DFT results

Compound & Space group & Theory & Formation energy per atom [eV per atom] \\
\hline
BaAg2P4 & Fddd & r2SCAN meta-GGA & -0.37 \\
Cd2 Hg3 S6 Zn1 & Cm & SevenNet-0 (machine-learned potential) & -0.40 \\